First-principles data

Compound & Symmetry & Method & Highest zone-centre vibration of the computed cell [cm⁻¹] \\
\hline
Ga$_{2}$S$_{5}$ & C2/m & r2SCAN+D3(BJ) & 421.1 \\